| compound | symmetry | system | experiment | functional | result |
|---|---|---|---|---|---|
| lead zinc telluride (PbZnTe2) | - | ultrathin sheet, strained -0.5% along both in-plane axes | - | DFT-PBE | lowest optical phonon at the zone centre (negative if imaginary) 18.77 cm⁻¹ |
| hafnium chromium nitride (HfCrN2) | P4/mmm, #123 | - | - | SevenNet-l3i5 (machine-learned potential) | lowest optical phonon at the zone centre (negative if imaginary) -131.5 cm⁻¹ |
| RuCu | P4/mmm | - | - | revPBE | lowest optical phonon at the zone centre (negative if imaginary) 147.1 cm⁻¹ |
| wurtzite CuH | - | - | - | DFT-PBE | lowest optical phonon at the zone centre (negative if imaginary) 87.54 cm⁻¹; mean electronic relative permittivity 12.93 |
| wurtzite ZnS | - | uniaxially strained by +2.25% along [0001], zero transverse strain | - | PET-OMat-S+D3(BJ) (machine-learned potential) | lowest optical phonon at the zone centre (negative if imaginary) 71.25 cm⁻¹ |
| SiGe | P3m1 | +0.75% biaxial strain in the (0001) plane | - | PET-OMAD-S (machine-learned potential) | lowest optical phonon at the zone centre (negative if imaginary) 67.67 cm⁻¹ |
| alpha-AlF3 | - | ε_biax = +1% in the (0001) plane | unstrained AlF3 (R-3c): refractive index 1.376 | DFT-PBEsol | lowest optical phonon at the zone centre (negative if imaginary) 69.16 cm⁻¹; mean electronic relative permittivity 1.958; long-wavelength refractive index (mean over directions) 1.399; birefringence (extraordinary less ordinary index) 0.000 |
| tungsten molybdenum nitride (W4MoN5) | P-6m2, #187 | - | - | PET-MAD-S 1.6 (machine-learned potential) | lowest optical phonon at the zone centre (negative if imaginary) 49.32 cm⁻¹ |
| scandium bismuth gallium oxide (ScBi2GaO6) | R-3, #148 | - | - | MACE-MPA-0 (machine-learned potential) | lowest optical phonon at the zone centre (negative if imaginary) 85.81 cm⁻¹ |
| HfMoC | P3m1 | - | - | SevenNet-l3i5 (machine-learned potential) | lowest optical phonon at the zone centre (negative if imaginary) 140.9 cm⁻¹ |
| K2ClBr | R-3m, #166 | - | - | vdW-DF-cx | lowest optical phonon at the zone centre (negative if imaginary) 87.77 cm⁻¹ |
| SnAs2Te4 | I-4m2, #119 | - | - | PET-OMAD-S (machine-learned potential) | lowest optical phonon at the zone centre (negative if imaginary) -105.6 cm⁻¹ |
| hexagonal diamond Si | - | +2.4% [0001] uniaxial strain | - | modified Tersoff (force field) | lowest optical phonon at the zone centre (negative if imaginary) 206.7 cm⁻¹ |
| scandium tantalum oxide (ScTaO4) | Pnc2, #30 | - | - | SevenNet-l3i5 (machine-learned potential) | lowest optical phonon at the zone centre (negative if imaginary) 127.7 cm⁻¹ |
| MgCdTe2 | R3m | - | - | DFT-PBE | lowest optical phonon at the zone centre (negative if imaginary) 23.20 cm⁻¹ |
| tantalum selenide (TaSe2) | - | ultrathin sheet | - | DFT-PBEsol | lowest optical phonon at the zone centre (negative if imaginary) 134.8 cm⁻¹ |
| indium aluminum arsenide (In2Al3As5) | R3m, #160 | - | - | PET-OMat-S (machine-learned potential) | lowest optical phonon at the zone centre (negative if imaginary) 34.91 cm⁻¹ |
| PbSi7C8 | P3m1, #156 | - | - | PET-OMat-S (machine-learned potential) | lowest optical phonon at the zone centre (negative if imaginary) 56.84 cm⁻¹ |
| Zr3Ta3In4 | Amm2 | - | - | PET-OMat-S (machine-learned potential) | lowest optical phonon at the zone centre (negative if imaginary) 50.24 cm⁻¹ |
| rock-salt HfC | - | uniaxially strained by -3% along [001], zero transverse strain | - | DFT-PBE | lowest optical phonon at the zone centre (negative if imaginary) 424.9 cm⁻¹ |
| zirconium platinum silicide (Zr4PtSi3) | Pm, #6 | - | - | MACE-MPA-0 (machine-learned potential) | lowest optical phonon at the zone centre (negative if imaginary) 92.53 cm⁻¹ |
| GaTe | - | sheet, +1.6% biaxial strain in its plane | - | PET-OMat-S+D3(BJ) (machine-learned potential) | lowest optical phonon at the zone centre (negative if imaginary) 40.70 cm⁻¹ |
| GeS | - | sheet, +1.5% uniaxial strain along a shortest lattice vector | - | DFT-r2SCAN | lowest optical phonon at the zone centre (negative if imaginary) 99.08 cm⁻¹ |
| yttrium lutetium chloride (YLuCl6) | - | ultrathin sheet, strained +0.75% along both in-plane axes | - | DFT-PBEsol | lowest optical phonon at the zone centre (negative if imaginary) 53.18 cm⁻¹ |